Simulation summary

In atom dissolved interstitially in amorphous Ga2O3, charge +1 e, most stable site in each amorphous cell, cell-averaged / r2SCAN (remark: this method missed its lab check; a learned potential made the glass; charge or spin leaves the guest in some cells) / d_NN of In: 2.14 Å
beta-Si3N4 (P6_3/m, hexagonal), H-vacancy pair (H_i–Vac_N), at the N site with 3 Si neighbors (average distance 1.74 Å), spin moment 0 μB in the -2 charge state and 1 μB in the -3 charge state / r2SCAN (remark: this method missed its lab check) / (2-/3-) charge transition level above the VBM: 4.94 eV / (2-/3-) charge transition level below the CBM: 0.05 eV
the gas-phase ligand exchange AlH(CH3)2 + SiH4 → AlH2(CH3) + SiH3CH3 / ωB97M-V//ωB97X-D3(BJ) (remark: not checked against measurements) / singlet TS enthalpy relative to isolated reactants (T = 298 K): 90.8 kJ/mol
amorphous oxide of Ga and Zn in the atomic ratio 1:2, Zn atom (neighbours O at 1.84, 1.87 and 1.92 Å; nearest metal Zn at 2.98 Å; 2.12 Å from the defect) at an O vacancy (charge +2; the missing O was bonded to 4 Zn; nearest metals Zn at 1.9 Å, Zn at 2.1 Å, Zn at 2.4 Å, Zn at 3.0 Å and Zn at 3.3 Å) / LAK ΔSCF on r2SCAN geometries (remark: not checked against measurements; a learned potential made the glass; without the cell's charged background, about 0.2 eV higher per unit of positive charge) / Zn 2p core-level binding energy shift relative to the Zn average in the defect-free film: 0.81 eV
wurtzite GaN (P6_3mc, hexagonal), Ge-Fe pair (Ge_Ga–Fe_Ga), charge +1, spin 5/2, about Cs symmetry, nucleus: N with 3 Ga at 1.94 to 1.95 Å and 1 Fe at 1.95 Å, 1.95 Å from the atom with the most spin, mean of 2 alike / HSE06 / ¹⁴N Fermi contact hyperfine constant: 4.83 MHz / ¹⁴N anisotropic hyperfine constant b (A∥ = a + 2b): 1.02 MHz / ¹⁴N nuclear quadrupole coupling constant: -0.77 MHz / quadrupole asymmetry parameter: 0.17 / site spin magnetisation (Voronoi-cell integration): 0.173 electrons / net s-electron spin within the atom's projector augmented-wave sphere: 0.009 electrons
CaO:Sr (rock salt, 8 Sr_Ca in 16 f.u.), constant-strain, single-domain values at 0 K for one stress-free quasirandom P1 structure, pseudocubic axes ordered a ≤ b ≤ c / LDA (remark: the same calculation in r2SCAN+rVV10 missed its lab check) / mean static relative permittivity: 21.0 / static relative permittivity along the a axis: 21.8 / zero-frequency dielectric constant for E ∥ b: 20.6 / static relative permittivity along the c axis: 20.7
3C-SiC (F-43m), W on Si's site, 3C polytype, charge +1, spin 1/2, about D2d symmetry, nucleus: Si with 4 C at 1.88 to 1.89 Å, 4.36 Å from the atom with the most spin, mean of 4 alike / HSE06 (remark: the isotropic part lacks core polarization) / isotropic part of the ²⁹Si hyperfine tensor: -1.36 MHz / ²⁹Si dipolar hyperfine coupling T (A∥ = a_iso + 2T): -0.20 MHz
amorphous In-Zn oxide (In:Zn = 2:1), H atom (neighbours Zn at 1.74 Å (which has 4 O), In at 1.95 Å (3 O); nearest O at 2.47 and 2.54 Å) at an O vacancy with one H 3.3 Å away (charge -1; as H on metal; the missing O was bonded to 3 In and 1 Zn; the metals nearest to the vacant site are In at 1.8 Å, In at 1.9 Å, In at 2.0 Å, In at 3.4 Å and In at 3.5 Å) / HSE06 on r2SCAN geometries (remark: such values missed their lab check, which had only other elements; a learned potential made the glass; metals trap two of the electrons, and in HSE06 such forms are almost never as stable as charge +1) / C_Q(²H): 0.039 MHz / η (EFG): 0.87
zircon-type ZrSiO4, Be atom occupying a Zr lattice site (Be_Zr) / DD-RSH-CAM / nearest-neighbour Be–O distance, charge state +3: 1.55 Å / Be off-site displacement, q = +3: 1.24 Å / nearest-neighbour Be–O distance, charge state +2: 1.55 Å / Be off-site displacement, q = +2: 1.20 Å / nearest-neighbour Be–O distance, charge state 0: 1.55 Å / Be off-site displacement, q = 0: 1.27 Å
Si (Fd-3m, cubic), Al_Si at the 90° Shockley partial, Burgers vector 1/6⟨112⟩, line along ⟨110⟩, glide plane (111), core structure: glide set, with the single-period reconstruction, one defect per 15.4 Å of line / r2SCAN (remark: this method missed its lab check) / dislocation binding energy for a Fermi level 0.08 eV above the valence band maximum, positive if attractive: 0.47 eV / dislocation binding energy for a Fermi level 0.59 eV above the valence band maximum, positive if attractive: 0.47 eV
Nb (Im-3m, cubic), Os_Nb at the 1/2⟨111⟩ edge dislocation, 1/2⟨111⟩(110) slip system, dislocation line along ⟨112⟩, one defect every 8.0 Å along the dislocation / RPBE on PBEsol geometries (remark: the same calculation in r2SCAN missed its lab check in other metals; only the best place tried, as it's hardly bound or is repelled) / E_b to the dislocation, positive if attractive: 0.00 eV
amorphous oxide of Ga and Zn in the atomic ratio 2:1, O atom (bonded to 3 Ga at 1.83 to 1.89 Å), pristine structure from quench run 6 / r2SCAN (remark: such values missed their lab check; a learned potential made the glass) / electric quadrupole coupling constant C_Q of the O-17 nucleus: 4.73 MHz / η (EFG): 0.21
Ru2Al3 intermetallic (I4/mmm, tetragonal), Ru randomly substituted for Al, 12.0 defects per 100 total sites or 20% of Al sites, initial moments parallel, no phonons, isotropic average, spin-up and spin-down conductivities summed / PBEsol + Kubo-Greenwood (remark: spin mixing could raise it; a cell changed shape, which a film might not allow) / residual electrical resistivity: 252 micro-ohm cm / concentration-normalised residual resistivity of the defects: 21 μΩ cm per % of sites
the aqueous cleavage of the Si-Si bond of SiH2(SiH3)-SiH3 (a cluster model of silicon) by HF2⁻, 6 further explicit waters, etchant at 1 mol/L, associative path / LC-ωPBE-D3(BJ)/SMD//B3LYP-D4 (remark: this method missed its lab check; the change with temperature is unreliable; rough, as its top isn't a saddle) / log₁₀(k_TST/s⁻¹) per bond (80 °C, [etchant] = 1 M): -7.4
Ir(111) with no preadsorbed species, band of the antisymmetric Pt-C stretch of CH3 bonded to Pt (2 modes per cell) at the reacting site after the step Pt(MeCp)Me3 → C9H15Pt* + H* (Pt(MeCp)Me3 dissociates at a C-H bond of the ring's methyl), cell covering 1.0 square nanometres / PBEsol (remark: the product may have lower forms) / mean bond distance of the stretching bonds: 2.043 Å
amorphous Ga-Zn oxide (Ga:Zn = 1:1), O atom (bonded to 2 Ga and 1 Zn; 2.78 Å from the defect) at an O vacancy holding two H (charge 0; as two H on metals; the missing O was bonded to 2 Ga and 1 Zn; nearest metals Ga at 1.8 Å, Ga at 1.9 Å, Zn at 2.4 Å, Zn at 2.6 Å and Ga at 3.4 Å) / r2SCAN (remark: such values missed their lab check; a learned potential made the glass; includes a lasting rearrangement of the glass) / electric quadrupole coupling constant C_Q of the O-17 nucleus: 3.91 MHz / η (EFG): 0.57
reaction OH* → H* + O* on Ni-terminated δ-Ni2Si(100) (axes b < a < c) precovered with 13.4 Si per nm², 1.05 nm² of surface per periodic cell / RPBE//rev-vdW-DF2 (remark: the barrier may be too high, as the path starts above the reactants' lowest state) / change in apparent activation energy relative to the clean surface, both measured from the gas phase: -1.05 eV
amorphous oxide of In and Ga in the atomic ratio 2:1, O atom (bonded to 2 In and 1 Ga; 3.61 Å from the defect) at interstitial H (charge -1; as H on metal; nearest metals In at 1.9 Å, In at 2.0 Å, In at 2.3 Å, Ga at 3.2 Å and In at 3.3 Å) / r2SCAN (remark: such values missed their lab check; a learned potential made the glass; usually not the lowest form at this charge) / electric quadrupole coupling constant C_Q of the O-17 nucleus: 5.28 MHz / η (EFG): 0.17
gas-phase dissociation Hf(MeCp)(NMe2)⁺ (rearranged) → Hf(MeCp) + NMe2⁺ (rearranged) / ωB97M-V//ωB97X-D3(BJ) (remark: not checked against measurements) / ΔE_diss(0 K): 4.16 eV
CH3CH2I* dissociation to C2H5* and I* on Rh(111) with 1.9 preadsorbed methylcyclopentadienyl groups per nm², 1.57 nm² of surface per periodic cell / harmonic transition-state theory on rev-vdW-DF2 (remark: this method missed its lab check on clean surfaces' barriers; any barrier to entering the layer is left out) / log10 of the probability of reaction per impinging gas molecule at 300 °C, provided the layer does not block it: 0.0
the reaction Ti(CH3CH(CH2)O)(CH3CH(CH3)O)* → Ti(CH3CH(CH3)O)* + CH3CH(CH2)O* on Si/Ti-terminated Ti5Si3(0001) / harmonic transition-state theory on r2SCAN+rVV10//rev-vdW-DF2 (remark: the same calculation in rev-vdW-DF2 missed its lab check on barriers; run without spin, with rev-vdW-DF2's change with spin added; the program warned about an electronic state) / log10 k_f(200 °C) in s⁻¹: -5.3 / log10 k_f(300 °C) in s⁻¹: -2.0 / log10 k_f(400 °C) in s⁻¹: 0.3 / log10 of the reverse rate constant in s⁻¹ at 300 °C, per site at unit coverages: 2.4
HCl-modified hydroxylated m-HfO2(-111) (2.3 terminal + 2.3 bridging OH/nm², plus 0.8 HCl/nm²), recoil ejection of Cl from the surface, outermost Cl atom with 1 Cl-Hf bond to the surface, 6.114 eV recoil along the outward surface normal, 1.31 nm² cell, 0 K, single trajectory / r2SCAN molecular dynamics / backward pull on the Cl atom 10.3 fs into the trajectory: 1.70 eV/Å / backward pull on the Cl atom 19.3 fs into the trajectory: 1.51 eV/Å / backward pull on the Cl atom 29.8 fs into the trajectory: 1.19 eV/Å / backward pull on the Cl atom 40.3 fs into the trajectory: 0.93 eV/Å / backward pull on the Cl atom 52.3 fs into the trajectory: 0.72 eV/Å
cubic BAs (F-43m, cubic), Mo atom occupying a B lattice site (Mo_B), neutral charge state, 1 unpaired electron, defect concentration 1 × 10²⁰ cm⁻³ / r2SCAN + T-matrix and Boltzmann transport (remark: this method missed its lab check; leaves out scattering by the defect's spin or reorientation; rough, as its electronic state depends on the k-points) / phonon thermal conductivity at 300 K with mean free paths limited to 20 nm by boundary scattering: 17.2 W/mK / phonon thermal conductivity at 300 K with mean free paths limited to 100 nm by boundary scattering: 41.1 W/mK / phonon thermal conductivity at 300 K with mean free paths limited to 1000 nm by boundary scattering: 70.9 W/mK
amorphous-phase Y2Si2O7, reaction Si-O + HF → Si-F + H-O of one molecule with one Si-O bond, avg. over 2 typical bond sites / r2SCAN+rVV10 (remark: this method missed its lab check on reaction energies; a learned potential made the glass; the search is unsure in glasses with a metal; many such bonds gave no path) / energy change on reaction, starting from the free gas and the gas-free glass (negative when favoured): 0.34 eV
Li at the coincidence interface of Cu(111) with N-terminated TiN(111), one solute atom per 0.66 nm², matched at 4:3 surface cells, rotated by 30°, TiN strained by -2.4% and -2.4% / r2SCAN (remark: this method missed its lab check; an idealized interface, with no sites tried inside the TiN) / change in ideal work of separation per segregant atom, Rice-Wang thermodynamic model, segregant on the TiN fracture surface (negative if embrittling): -1.92 eV / W_sep(segregated) − W_sep(clean) per unit area, solute on the TiN fracture surface: -0.46 J/m²
dysprosium oxide Dy2O3 (Ia-3, cubic), Be atom occupying a Dy lattice site (Be_Dy), site 8a, first coordination shell 6 × O, average site–O distance 2.28 Å / r2SCAN with HSE06 band edges + a polaron self-interaction correction (remark: this method missed its lab check on levels) / zero-phonon energy for electron capture at a centre of charge 0: 3.97 eV / lattice relaxation energy for electron capture by the 0 charge state: 1.11 eV / average phonon energy for electron capture in charge state 0: 46 meV / lower bound on the electron–phonon coupling strength (Huang–Rhys S) for electron capture at defect charge 0: 24.1 / configuration-coordinate crossing-point barrier for electron capture by the 0 charge state: 1.84 eV / luminescence band width at 300 K for capture of an electron by the defect with charge 0: 0.63 eV
gallium vacancy near the interface of Al2O3 with the As-terminated (001) surface of In0.5Ga0.5As, in In0.5Ga0.5As, 5.4 Å off interface 2, lower face (001) of In0.5Ga0.5As terminated by As against Al2O3, bonded to 4 As / HSE06 (remark: one site in one model; one charge is only metastable; the defect moves or rebonds away from this site; includes a wider rearrangement of the stack; this method missed its lab check) / (-1/-3) charge transition level above the a-Al2O3 VBM: 4.35 eV / (-1/-3) charge transition level below the CBM of amorphous Al2O3: 1.09 eV
amorphous In-Ga-Zn oxide (In:Ga:Zn = 2:1:2), O atom (bonded to 1 In, 1 Ga and 2 Zn; 2.83 Å from the defect) at an O vacancy holding one H (charge -1; as H on metal; the missing O was bonded to 1 In, 1 Ga and 1 Zn; nearest metals Ga at 1.5 Å, Zn at 1.9 Å, In at 2.0 Å, Zn at 3.4 Å and Zn at 3.7 Å) / LAK on r2SCAN geometries (remark: such values missed their lab check; a learned potential made the glass; it may ionize in a larger cell; metals trap two of the electrons, and in HSE06 such forms are almost never as stable as charge +1) / electric quadrupole coupling constant C_Q of the O-17 nucleus: 1.66 MHz
ZrO2(-111) (monoclinic), hydroxylated, 4.5 bridging OH·nm⁻², ordered monolayer of the silanetriol C18H40O3Si (O-H* + R-Si(OH)3 → O-Si(OH)2R* + H2O, R = octadecyl), 2.25 molecules/nm², 1 per cell / optB88-vdW on rev-vdW-DF2 geometries (remark: this kind of calculation missed its lab check; such changes were mostly too negative; the silanes aren't cross-linked; protons moved, so the layer isn't quite the equation's product; includes a rearrangement of the surface) / ΔΦ (vacuum level shift, no band bending): -0.65 eV
reaction HCl* → Cl* + H* on Al/Rh-terminated RhAl(110) precovered with 6.9 Cl per nm², 1.01 nm² of surface per periodic cell / rev-vdW-DF2 (remark: this method missed its lab check on clean surfaces' barriers) / E_a of the reverse step, with the products adsorbed apart as the reference: 1.14 eV
a 6-atom Ta cluster on bare TaC(100), lowest form found, unreacted with the surface / RPBE (remark: the same calculation in r2SCAN+rVV10 missed its lab check; the intact adatom is only metastable; a larger cell may hold a lower, longer shape) / binding energy per atom relative to isolated adatoms (positive = bound): 1.80 eV / binding energy of one atom to the rest of the adsorbed cluster, relative to an isolated adatom (positive if bound): 2.56 eV
bare (111)-oriented copper surface, surface Cu atom (bonded to 9 Cu, and to Al of the adsorbate; 0.1 Å below the adsorbate-free surface's top heavy atom) beside intact adsorbed Al(OMe)3, adsorption density 1.14 nm⁻² / r2SCAN ΔSCF on r2SCAN+rVV10 geometries (remark: its lab check passed, but had no case like this) / Cu 2p3/2 core-level binding energy (CLBE, Fermi-level reference, aligned to one measured peak): 932.97 eV / Cu 2p3/2 relative binding energy (substrate line set to zero): 0.17 eV / Cu 2p3/2 initial-state shift vs. the substrate line: 0.21 eV / relaxation contribution to the Cu 2p3/2 chemical shift with respect to the substrate peak: -0.04 eV